Simulation summary

PtNi$_2$Co in P4/mmm, tetragonal by r2SCAN → V$_{zz}$(Co) 2.56 ×10²¹ V/m², absolute value of the nuclear quadrupole coupling constant of cobalt 26.0 MHz, highest NQR transition frequency for Co 5.58 MHz
HgCsIBr$_2$ in P2$_1$/m, monoclinic by r2SCAN+rVV10 → V$_{zz}$(Hg) 46.6 ×10²¹ V/m², EFG asymmetry parameter η at the Hg site 0.46
KNaHgI4 in P21/m by r2SCAN+rVV10 → V$_{zz}$(Hg) 6.75 ×10²¹ V/m², EFG asymmetry parameter η at the Hg site 0.52, absolute value of the nuclear quadrupole coupling constant of mercury 63.2 MHz, highest NQR transition frequency for Hg 33.0 MHz
LaNbSi in P4/nmm by r2SCAN → V$_{zz}$(La) -4.09 ×10²¹ V/m², EFG asymmetry parameter η at the La site 0.21, absolute value of the nuclear quadrupole coupling constant of lanthanum 20.4 MHz, highest NQR transition frequency for La 4.34 MHz, V$_{zz}$(Nb) 0.93 ×10²¹ V/m², EFG asymmetry parameter η at the Nb site 0.14
Sn$_2$AuPtSr in P4/nmm, tetragonal by r2SCAN → V$_{zz}$(Pt) -2.05 ×10²¹ V/m², EFG asymmetry parameter η at the Pt site 0.00
TiNb2Ir in Ama2 by r2SCAN → V$_{zz}$(Ir) 3.39 ×10²¹ V/m², EFG asymmetry parameter η at the Ir site 0.04, absolute value of the nuclear quadrupole coupling constant of iridium 66.8 MHz, highest NQR transition frequency for Ir 33.4 MHz
AuRu(SO4)2 in P-1 by r2SCAN → V$_{zz}$(Au) -26.3 ×10²¹ V/m², EFG asymmetry parameter η at the Au site 0.45, absolute value of the nuclear quadrupole coupling constant of gold 347 MHz, highest NQR transition frequency for Au 179 MHz
Rb3AuHCl in P21/m by r2SCAN+rVV10 → V$_{zz}$(Au) 0.95 ×10²¹ V/m², EFG asymmetry parameter η at the Au site 0.39, absolute value of the nuclear quadrupole coupling constant of gold 12.6 MHz, highest NQR transition frequency for Au 6.47 MHz
ZnAu$_2$SrSi in I$\bar{4}$m2, tetragonal by r2SCAN → V$_{zz}$(Au) 18.2 ×10²¹ V/m², EFG asymmetry parameter η at the Au site 0.78
Ba$_2$HgB$_2$O$_6$ in C2/m, monoclinic by r2SCAN → V$_{zz}$(Hg) 47.3 ×10²¹ V/m², EFG asymmetry parameter η at the Hg site 0.25
La2Ir4AgGe3 in P-4m2 by r2SCAN → V$_{zz}$(Ag) -0.08 ×10²¹ V/m²
NiCuAu2 in Cmmm by r2SCAN → V$_{zz}$(Au) 5.89 ×10²¹ V/m², EFG asymmetry parameter η at the Au site 0.05, absolute value of the nuclear quadrupole coupling constant of gold 77.9 MHz, highest NQR transition frequency for Au 38.9 MHz
HgMgRb$_2$I$_6$ in P1, triclinic by r2SCAN+rVV10 → V$_{zz}$(Hg) 25.5 ×10²¹ V/m², EFG asymmetry parameter η at the Hg site 0.72
PtNiY$_6$ in Pmc2$_1$, orthorhombic by r2SCAN → V$_{zz}$(Pt) 35.5 ×10²¹ V/m², EFG asymmetry parameter η at the Pt site 0.52
Al$_2$ZnPt$_2$RhZr$_3$ in Amm2, orthorhombic by r2SCAN → V$_{zz}$(Pt) 38.1 ×10²¹ V/m², EFG asymmetry parameter η at the Pt site 0.11
PtRuLa$_3$ in P2$_1$/c, monoclinic by r2SCAN → V$_{zz}$(Pt) -13.2 ×10²¹ V/m², EFG asymmetry parameter η at the Pt site 0.64
TlBa2CuHgO5 in I4mm by r2SCAN+U → V$_{zz}$(Hg) -75.3 ×10²¹ V/m², EFG asymmetry parameter η at the Hg site 0.00, absolute value of the nuclear quadrupole coupling constant of mercury 705 MHz, highest NQR transition frequency for Hg 353 MHz
Rh$_3$OsPa$_4$ in Pmm2, orthorhombic by r2SCAN → V$_{zz}$(Os) -28.4 ×10²¹ V/m², EFG asymmetry parameter η at the Os site 0.60, absolute value of the nuclear quadrupole coupling constant of osmium 591 MHz, highest NQR transition frequency for Os 313 MHz
AuZr$_4$N$_2$ in Cmcm, orthorhombic by r2SCAN → V$_{zz}$(Au) 29.1 ×10²¹ V/m², EFG asymmetry parameter η at the Au site 0.38, absolute value of the nuclear quadrupole coupling constant of gold 384 MHz, highest NQR transition frequency for Au 197 MHz
IrPdSi2 in Pmc21 by r2SCAN → V$_{zz}$(Ir) 13.7 ×10²¹ V/m², EFG asymmetry parameter η at the Ir site 0.14, absolute value of the nuclear quadrupole coupling constant of iridium 271 MHz, highest NQR transition frequency for Ir 136 MHz
Ir$_2$CeB$_2$ in Fddd, orthorhombic by r2SCAN → V$_{zz}$(Ir) 21.8 ×10²¹ V/m², EFG asymmetry parameter η at the Ir site 0.52, absolute value of the nuclear quadrupole coupling constant of iridium 430 MHz, highest NQR transition frequency for Ir 224 MHz
Sr$_6$IrC$_2$N$_7$ in P2$_1$2$_1$2, orthorhombic by r2SCAN → V$_{zz}$(Ir) -65.9 ×10²¹ V/m², EFG asymmetry parameter η at the Ir site 0.12, absolute value of the nuclear quadrupole coupling constant of iridium 1301 MHz, highest NQR transition frequency for Ir 652 MHz, V$_{zz}$(C) -4.41 ×10²¹ V/m²
AgGeIrO$_6$ in C2/c, monoclinic by r2SCAN → V$_{zz}$(Ir) 5.29 ×10²¹ V/m², EFG asymmetry parameter η at the Ir site 0.45, absolute value of the nuclear quadrupole coupling constant of iridium 104 MHz, highest NQR transition frequency for Ir 53.9 MHz
AuPd$_3$Fe in C2/c, monoclinic by r2SCAN → V$_{zz}$(Au) -9.28 ×10²¹ V/m², EFG asymmetry parameter η at the Au site 0.48, absolute value of the nuclear quadrupole coupling constant of gold 123 MHz, highest NQR transition frequency for Au 63.7 MHz